gas-phase reaction HfCl3Br → HfCl3 + Br; r²SCAN-D4//PBE0-D3(BJ) (remark: not checked against measurements); bond dissociation enthalpy at 298 K: 436.9 kJ/mol
gas-phase reaction TaMeCl4 → TaMeCl3 + Cl; CCSD(T)//PBE0-D3(BJ); bond dissociation enthalpy at 298 K: 370.4 kJ/mol
gas-phase reaction La(OH)3 → La(OH)2 + OH; ωB97M-V//PBE0-D3(BJ) (remark: not checked against measurements); bond dissociation enthalpy at 298 K: 513.5 kJ/mol; Gibbs energy of reaction at 298 K and 1 bar: 472 kJ/mol; Gibbs energy of reaction at 500 K and 1 bar: 442 kJ/mol; Gibbs energy of reaction at 700 K and 1 bar: 414 kJ/mol
the gas-phase reaction Ga(OMe) → Ga + OMe; PBE0-D3(BJ) (remark: not checked against measurements); bond dissociation enthalpy at 298 K: 376.8 kJ/mol; reaction entropy at 298 K and 1 bar: 105 J/(mol K)
gas-phase reaction SiCpF3 → SiCpF2 + F; ωB97M(2)//PBE0-D3(BJ); bond dissociation enthalpy at 298 K: 672.7 kJ/mol
gas-phase reaction Si(NHMe)(OMe)3 → Si(OMe)3 + NHMe; r²SCAN-D4//PBE0-D3(BJ) (remark: not checked against measurements); bond dissociation enthalpy at 298 K: 417.3 kJ/mol
gas-phase reaction SbPh3 → SbPh2 + Ph; CCSD(T)//PBE0-D3(BJ) (remark: not checked against measurements); bond dissociation enthalpy at 298 K: 292.4 kJ/mol
gas-phase reaction AlMe2(OtBu) → AlMe2 + OtBu; PBE0-D3(BJ) (remark: not checked against measurements); bond dissociation enthalpy at 298 K: 466.2 kJ/mol; reaction entropy at 298 K and 1 bar: 173 J/(mol K)
gas-phase reaction TaI2 → TaI + I; ωB97M-V//PBE0-D3(BJ) (remark: a ground state's spin is unsure; spin-orbit coupling is treated only roughly); bond dissociation enthalpy at 298 K: 361.9 kJ/mol; Gibbs energy of reaction at 298 K and 1 bar: 326 kJ/mol; Gibbs energy of reaction at 500 K and 1 bar: 300 kJ/mol; Gibbs energy of reaction at 700 K and 1 bar: 274 kJ/mol
gas-phase reaction WOCl4(AsH3) → WOCl4 + AsH3; ωB97M(2)//PBE0-D3(BJ) (remark: this method missed its lab check); bond dissociation enthalpy at 298 K: 38.2 kJ/mol
the gas-phase reaction SnHI3 → SnI3 + H; PBE0-D3(BJ); bond dissociation enthalpy at 298 K: 249.4 kJ/mol; reaction entropy at 298 K and 1 bar: 119 J/(mol K)
gas-phase reaction GeMe3(acac) → GeMe2(acac) + Me, acac: acetylacetonato; PBE0-D3(BJ); bond dissociation enthalpy at 298 K: 227.2 kJ/mol; reaction entropy at 298 K and 1 bar: 140 J/(mol K)